Computed values

Within TASK, interstitial H near the Al₂O₃/Al₀.₂₅Ga₀.₇₅N(0001) interface (4.6 Å from interface 2 into the amorphous Al₂O₃ layer, N-polar Al₀.₂₅Ga₀.₇₅N(0001̄) in contact with a-Al₂O₃, +1 charge state bonded to 1 O, -1 charge state bonded to 2 Al) (remark: one site in one model; its depth differs with its charge; the same calculation in HSE06 missed its lab check) is found to have a defect effective U parameter centered on charge state 0 of -3.72 eV.
O_i defect in amorphous In-Zn oxide, cation ratio In:Zn = 2:1 (at a site where it rests at charge 0 as a peroxide ion, with O bonded to In at 2.16 Å, In at 2.36 Å, In at 2.43 Å, In at 2.57 Å, and O bonded to In at 2.20 Å, In at 2.31 Å) was studied in HISS (remark: a learned potential made the glass; not checked against measurements, and a related check on crystals missed; a single hole may be bound too weakly; one site in one model; includes a lasting rearrangement of the glass; a lower form of another sort isn't counted), where its effective correlation energy U_eff equals -1.02 eV.
a Ga vacancy near the interface of pseudomorphic Al0.25Ga0.75N on GaN(0001) (1.0 Å into the Al0.25Ga0.75N from interface 2, the N face, (000-1), of GaN against Al0.25Ga0.75N, at a site bonded to 4 N) was studied in TASK (remark: one site in one model; the defect moves or rebonds away from this site; not converged with the cell's size; a broken-symmetry spin state; the same calculation in HSE06 missed its lab check), where its defect effective U parameter centered on charge state +2 equals -0.89 eV.
Within HSE06, an O vacancy near an interface of the HfO₂/SiO₂/Si(001) stack (0.8 Å into a-SiO₂ from interface 3, where SiO₂ meets HfO₂ (second interface), neighbours: 2 Hf, 1 Si) (remark: one site in one model; the defect moves or rebonds away from this site; not converged with the cell's size; this method missed its lab check) is found to have a defect effective U parameter centered on charge state +1 of -1.29 eV.
O interstitial near the amorphous HfO₂/amorphous InGaZnO₄ interface (0.8 Å into the amorphous InGaZnO4 from interface 2, bonded to 1 Hf + 1 In + 1 O at charge +1, bonded to 1 Ga + 2 Hf at charge -2) was studied in r2SCAN (remark: one site in one model; includes a wider rearrangement of the stack; the defect moves or rebonds away from this site; its depth differs with its charge; the same calculation in HSE06 missed its lab check), where its defect effective U parameter centered on charge state 0 equals 1.83 eV.
Within HISS, interstitial Si near the interface of SiO2 on Si(001) (model 3) (interface 1, 4.2 Å into a-SiO₂, charge +2: bonded to 4 O, charge 0: bonded to 3 O + 1 Si) (remark: one site in one model; the defect moves or rebonds away from this site; the same calculation in HSE06 missed its lab check) is found to have a defect effective U parameter centered on charge state +1 of 0.90 eV.
Within HISS, substitutional Al on the Si site near the interface of SiO₂ on the polar faces of Al₀.₂₅Ga₀.₇₅N (1.7 Å deep in a-SiO₂ beyond interface no. 1 (metal-polar Al₀.₂₅Ga₀.₇₅N(0001)), site bound to 4 O) (remark: one site in one model; involves a charge at which the stack's own anions bond to each other; the same calculation in HSE06 missed its lab check) is found to have a defect effective U parameter centered on charge state 0 of 0.20 eV.
a N3≡Si• dangling bond near the Si₃N₄/GaN(11̄00) interface (4.5 angstroms inside the Si₃N₄ (amorphous) from interface 1) was studied in TASK (remark: one site in one model; the same calculation in HSE06 missed its lab check), where its defect effective U parameter centered on charge state 0 equals 0.35 eV.
Within HISS, interstitial H near the interface of amorphous Al2O3 on bixbyite In2O3(001) (7.3 Å into the bixbyite In2O3 from interface 1, bonded to 1 O at charge +1, bonded to 2 In at charge -1) (remark: one site in one model; its depth differs with its charge; the same calculation in HSE06 missed its lab check) is found to have a defect effective U parameter centered on charge state 0 of -3.17 eV.
interstitial oxygen close to the interface of a-HfO₂ on 1L WS₂ (distance to interface 2 = 3.7 Å, in a-HfO₂, CN(Hf) = 2 at q = 0, CN(Hf) = 4 at q = -2) was studied in HSE06+D3(BJ) (remark: one site in one model; includes a wider rearrangement of the stack; the defect moves or rebonds away from this site; its depth differs with its charge; this method missed its lab check), where its defect effective U parameter centered on charge state -1 equals -1.37 eV.
Within TASK, O interstitial near the amorphous Al₂O₃/amorphous In₃GaZn₂O₈ interface (2.2 Å into amorphous Al₂O₃ from interface 1, bonded to 1 Al + 1 In + 1 O at charge +2 and to 2 Al + 1 In at charge -2) (remark: one site in one model; the defect moves or rebonds away from this site; not converged with the cell's size; its depth differs with its charge; the same calculation in HSE06 missed its lab check) is found to have a defect effective U parameter centered on charge state -1 of 0.17 eV.
Within HSE06, an N vacancy near the interface of Si2N2O on Si(001) (2.4 Å into the amorphous Si2N2O from interface 1, at a site bonded to 3 Si) (remark: one site in one model; the defect moves or rebonds away from this site; this method missed its lab check) is found to have a defect effective U parameter centered on charge state 0 of -0.87 eV.
Within r2SCAN, near-interface O vacancy in HfO₂/GaAs(110) (in amorphous HfO₂, 2.0 Å from interface 1, where the upper (110) face of GaAs meets HfO₂, with 3 bonds to Hf) (remark: one site in one model; the same calculation in HSE06 missed its lab check) is found to have a defect effective U parameter centered on charge state 0 of 0.88 eV and a defect effective U parameter centered on charge state -1 of -0.59 eV.
an In vacancy near the interface of pseudomorphic In0.5Ga0.5As on InP(001) (3.7 Å into the InP from interface 1, at a site bonded to 4 P) was studied in r2SCAN (remark: one site in one model; the defect moves or rebonds away from this site; not converged with the cell's size; the same calculation in HSE06 missed its lab check), where its defect effective U parameter centered on charge state 0 equals 0.04 eV, its defect effective U parameter centered on charge state -1 equals -0.32 eV and its defect effective U parameter centered on charge state -2 equals 0.13 eV.
the N_O defect in a-In-Ga-Zn-O with a cation ratio of In:Ga:Zn = 1:2:1 (site mean) was studied in HSE06 (relaxed in HSE06) (remark: a learned potential made the glass; not checked against measurements, and a related check on crystals missed), where its effective correlation energy U_eff equals 0.03 eV.
Within TASK, near-interface N vacancy in Al₂SiO₅/GaN(0001) (6.1 Å into GaN from interface 2, N-face GaN (0001̄) / Al₂SiO₅, 4-fold Ga coordination) (remark: one site in one model; not converged with the cell's size; an unsure charge correction; the same calculation in HSE06 missed its lab check) is found to have a defect effective U parameter centered on charge state +2 of -0.33 eV.
interstitial O near the interface of amorphous HfO2 on amorphous Al2O3 (0.3 Å into the amorphous Al2O3 from interface 2, bonded to 2 Al + 1 Hf at charge 0, bonded to 2 Al + 1 Hf at charge -2) was studied in HSE06 (remark: one site in one model; includes a wider rearrangement of the stack; the defect moves or rebonds away from this site; not converged with the cell's size; this method missed its lab check), where its defect effective U parameter centered on charge state -1 equals -1.14 eV.
Within HSE06, substitutional Zr on an Al site near the amorphous ZrO₂/amorphous Al₂O₃ interface (a-Al₂O₃ side, 1.0 Å from interface 1, site with 5 O nearest neighbors) (remark: one site in one model; not converged with the cell's size; this method missed its lab check) is found to have a defect effective U parameter centered on charge state 0 of -0.36 eV.
Within TASK, V_Si near the SiO₂/Si₀.₅Ge₀.₅(001) interface (Si₀.₅Ge₀.₅ pseudomorphic to Si) (0.6 Å from interface 1 in a-SiO₂, coordinated by 1 Ge, 2 O and 1 Si) (remark: one site in one model; its rebonding leaves an atom further out short of a bond; not converged with the cell's size; the same calculation in HSE06 missed its lab check) is found to have a defect effective U parameter centered on charge state -1 of 0.76 eV.
Sb on Si's site near the interface of SiO2 on Si0.75Ge0.25(001) strained to Si (a-SiO₂ side, 1.7 Å from interface 1, site with 4 O nearest neighbors) was studied in HSE06 (remark: one site in one model; includes a wider rearrangement of the stack; this method missed its lab check), where its defect effective U parameter centered on charge state 0 equals 0.62 eV.
V_Ga near the interface of pseudomorphic Al₀.₅Ga₀.₅N on GaN(0001) (1.6 Å into Al₀.₅Ga₀.₅N from interface 1, Ga-face (0001) GaN against Al₀.₅Ga₀.₅N, site bonded to 4 N) was studied in HSE06 (remark: one site in one model; the defect moves or rebonds away from this site; a broken-symmetry spin state; this method missed its lab check), where its defect effective U parameter centered on charge state +2 equals -0.32 eV and its defect effective U parameter centered on charge state +1 equals 0.02 eV.
Within r2SCAN, O interstitial near the o-Hf₀.₅Zr₀.₅O₂(100)/a-SiO₂ interface (0.4 Å into the orthorhombic Hf0.5Zr0.5O2 from interface 1, bonded to 1 Hf + 2 O at charge +2, bonded to 1 Hf + 1 Si + 1 Zr at charge -2) (remark: one site in one model; the defect moves or rebonds away from this site; the same calculation in HSE06 missed its lab check) is found to have a defect effective U parameter centered on charge state -1 of -0.82 eV.
a missing arsenic atom near the interface of In₀.₅Al₀.₅As coherently grown on In₀.₅Ga₀.₅As(001) (6.6 Å deep in In₀.₅Ga₀.₅As from interface 1, site coordinated by 2 Ga and 2 In) was studied in r2SCAN (remark: one site in one model; not converged with the cell's size; the same calculation in HSE06 missed its lab check), where its defect effective U parameter centered on charge state 0 equals -0.05 eV and its defect effective U parameter centered on charge state -1 equals 0.42 eV.
Si on C's site near the interface of nitrided SiO2 on the polar faces of 4H-SiC (0.7 Å into the 4H-SiC from interface 1, the Si face, (0001), of 4H-SiC against nitrided SiO2, at a site bonded to 4 Si) was studied in TASK (remark: one site in one model; includes a wider rearrangement of the stack; the same calculation in HSE06 missed its lab check), where its defect effective U parameter centered on charge state +1 equals 1.57 eV.
H interstitial near the amorphous La₂O₃/amorphous SiO₂ interface (depth of 1.8 Å in amorphous La₂O₃ from interface 2, 1 O neighbor(s) in charge state +1, 3 La neighbor(s) in charge state -1) was studied in HSE06 (remark: one site in one model; includes a wider rearrangement of the stack; the H stays a proton, with its electrons on the stack's own atoms; not converged with the cell's size; this method missed its lab check), where its defect effective U parameter centered on charge state 0 equals -2.27 eV.
interstitial H near the interface of HfO2/SiO2 on Si0.75Ge0.25(001) strained to Si (0.6 Å into the Si0.75Ge0.25 from interface 1, the upper (001) face of Si0.75Ge0.25 against SiO2, bonded to 2 Si at charge +1, bonded to 1 Si at charge -1) was studied in HISS (remark: one site in one model; its rebonding leaves an atom further out short of a bond; the same calculation in HSE06 missed its lab check), where its defect effective U parameter centered on charge state 0 equals -0.35 eV.
Within HISS, an O vacancy near the a-Al₂O₃/ZnO(112̄0) interface (5.5 Å from interface 1 on the ZnO side, site with 4 Zn neighbors) (remark: one site in one model; the same calculation in HSE06 missed its lab check) is found to have a defect effective U parameter centered on charge state +1 of -0.48 eV.
Within TASK, an N vacancy in the near-interface region of SiO₂ on polar-face GaN (5.9 Å into GaN from interface 2, N-face GaN (0001̄) / SiO₂, 4-fold Ga coordination) (remark: one site in one model; not converged with the cell's size; the same calculation in HSE06 missed its lab check) is found to have a defect effective U parameter centered on charge state +2 of -0.16 eV.
substitutional Cu on an In site near the amorphous HfO₂/amorphous In₃GaZn₂O₈ interface (a-In₃GaZn₂O₈ side, 0.6 Å from interface 2, site with 6 O nearest neighbors) was studied in HISS (remark: one site in one model; includes a wider rearrangement of the stack; involves a charge at which the stack's own anions bond to each other; not converged with the cell's size), where its defect effective U parameter centered on charge state 0 equals -0.59 eV.
Within TASK, N on O's site near the interface of amorphous Al2O3 on amorphous InGa3Zn2O8 (0.7 Å into the amorphous Al2O3 from interface 1, at a site bonded to 3 Al) (remark: one site in one model; includes a wider rearrangement of the stack; not converged with the cell's size; an unsure charge correction; its depth differs with its charge; the same calculation in HSE06 missed its lab check) is found to have a defect effective U parameter centered on charge state +4 of 0.74 eV and a defect effective U parameter centered on charge state +3 of -1.90 eV.
a Si vacancy near the interface of HfO2 on Si(001) (1.7 Å into the Si from interface 1, the upper (001) face of Si against HfO2, at a site bonded to 4 Si) was studied in HSE06 (remark: one site in one model; the defect moves or rebonds away from this site; includes a wider rearrangement of the stack; the carrier is trapped on other atoms nearby; not converged with the cell's size; this method missed its lab check), where its defect effective U parameter centered on charge state -1 equals -0.36 eV.
Within r2SCAN, an As vacancy near the interface of Al2O3 on As-terminated GaAs(001) (6.5 Å into the GaAs from interface 1, the upper As-terminated (001) face of GaAs against Al2O3, at a site bonded to 4 Ga) (remark: one site in one model; the same calculation in HSE06 missed its lab check) is found to have a defect effective U parameter centered on charge state +2 of -0.37 eV and a defect effective U parameter centered on charge state +1 of 1.02 eV.